crystal  symmetry  system  method  remark  result
alpha-cristobalite SiO2(101) with 4.9 surface NH2 sites/nm²  -  reaction BuSH → SBu* + H* (by S-H scission, opening one of the surface's Si-O bonds; BuSH = butanethiol), 1.63 nm² cell, gas at 10 Pa  transition-state theory on optB88-vdW//r2SCAN+rVV10  r2SCAN+rVV10 missed its lab check on sticking probabilities; the product can fall back, so it assumes a further step that takes 1 s; the slab has a lower form; the surface is metastable, as it has a lower form; with estimated vibrations  log₁₀ of the net reaction rate per surface site (s⁻¹) at 150 °C, side reactions ignored -29.2; log₁₀ of the net reaction rate per surface site (s⁻¹) at 250 °C, side reactions ignored -26.6; log₁₀ of the net reaction rate per surface site (s⁻¹) at 350 °C, side reactions ignored -24.8; log₁₀ of the net reaction rate per surface site (s⁻¹) at 450 °C, side reactions ignored -23.5
amorphous InGaZnO4  -  Ga atom (bonded to 4 O at 1.84 to 1.87 Å) (the 3rd highest in coupling of 3 such), defect-free, quenched sample 8  HSE06 on r2SCAN geometries  such values missed their lab check; a learned potential made the glass  ⁷¹Ga NMR quadrupolar coupling parameter C_Q -9.4 MHz
the reaction ring-C6* → chain-C6* on Si-terminated MnP-type RhSi(011) (axes b < a < c)  -  chain-C6: a chain of bare carbon atoms, ring-C6: a ring of bare carbon atoms  RPBE//rev-vdW-DF2  -  barrier height from the adsorbed reactant to the transition state 0.63 eV
rupture of the silicon–oxygen bond of the low-k organosilicate model compound Si(CH3)3-OSiH3 by the combined action of H3PO4 and H3O⁺ in an aqueous medium  -  3 further explicit waters, etchant at 1 mol/L, its parts already together, direct path with no adduct  ωB97M-V/SMD//B3LYP-D4  this method missed its lab check  in vacuo electronic energy contribution to the free energy of activation at 25 °C 8.7 kJ mol⁻¹; contribution of implicit solvation to the free energy of activation at 25 °C 18.5 kJ mol⁻¹; ZPE contribution to ΔG‡ at 25 °C 3.3 kJ mol⁻¹; thermal enthalpy contribution to ΔG‡ at 25 °C 1.1 kJ mol⁻¹; entropic contribution (−TΔS‡) to the Gibbs free energy of activation at 25 °C 52.6 kJ mol⁻¹
solid Cu2O  Pn-3m  etch reaction 1/2 Cu2O(s) + Hacnac(g) → Cu(acnac)(g) + 0.5 H2O(g) (acnac = 4-iminopent-2-en-2-olate)  HSE06-D3(BJ)//r2SCAN+rVV10  only r2SCAN+rVV10 has a lab check's verdict  overall energy of reaction per atom etched 1.80 eV
hydrogenated amorphous silicon-carbon alloy (a-SiC:H) with 42 at.% H (model composition Si40C44H60)  -  reaction Si-Si + HCl → Si-Cl + H-Si of one molecule with one Si-Si bond, at one 2.4 Å bond picked for a low transition state, with the attacked Si bonded to 3 C and 1 Si, and the leaving Si to 3 C and 1 Si at angles of 96°, 101° and 118° to the bond  r2SCAN+rVV10  the glass is a bond-switching model  ZPE(pre-reaction complex) − ZPE(free molecule) − ZPE(empty glass) 0.04 eV; ΔZPE‡ relative to the separated gas molecule and glass host -0.02 eV
(30-34)[1-210] STGB in hcp Os  -  -  r2SCAN + Landauer transport  this method missed its lab check; may not be converged  resistance–area product (RA) 0.615 fΩ m²; average reflection probability R 46.1 %; Landauer conductance per unit area 0.7497 ×10¹⁵ S/m²
one Sn atom on a free-standing 1H-WS2 sheet with a WS3 vacancy complex cut from the top side, three S neighbours of the missing W being absent  -  where it lands from above  r2SCAN+rVV10  this method missed its lab check  atom height above the monolayer mid-plane 2.36 Å
Ni(CO)4 on the hydroxylated (0001) face of alpha-phase Al2O3 bearing 15.3 bridging OH nm⁻²  -  coverage 0.73 per nm², intact  r2SCAN+rVV10  not checked against measurements  binding energy to the surface (negative if bound) -0.53 eV
Pd/o-HfO2/Pd stack in short circuit ((001)-oriented Pca2_1 film, (111)-oriented metal)  -  8 cation planes thick, fcc Pd strained to fit the film, abrupt single-domain model, polarization counted from cubic fluorite  PBEsol on r2SCAN+rVV10 geometries  the same calculation in HSE06 missed its lab check; the electrode is strained by up to 5.3%; an electrode reconstructed  electron barrier Φe at the interface with negative bound polarization charge 2.49 eV; electron injection barrier at the electrode to which the polarization points 2.87 eV; Φp (P pointing away from the interface) 1.93 eV; φBp at the interface where P points from the film into the electrode 1.55 eV
bare NiAl(110)  -  surface Ni atom (bonded to 6 Al and 3 Ni, and to C of the adsorbate; 0.1 Å below the adsorbate-free surface's top heavy atom; one of 2 alike) beside reacted Cr(CO)6 (split into C5CrO5 (on Al and Ni) and CO (on Ni)), coverage 1.08 per nm²  RPBE ΔSCF on r2SCAN+rVV10 geometries  its lab check passed, but had no case like this; other products may be lower  Ni 2p3/2 XPS peak position on a Fermi-referenced binding-energy scale calibrated with one measured line 852.93 eV; Ni 2p3/2 BE shift from the substrate signal 0.05 eV
defective monoclinic Hf0.5Zr0.5O2 (P21/c) containing non-charge-compensated O vacancies, 1.56% of O sites  -  clamped to the polar phase's (111) plane at +2% biaxial strain, in its own lowest orientation, one quasi-random Hf16Zr16O63 cell  r2SCAN+rVV10  -  V per cation 33.46 Å3; half the trace of the in-plane stress tensor (tensile positive) -2.0 GPa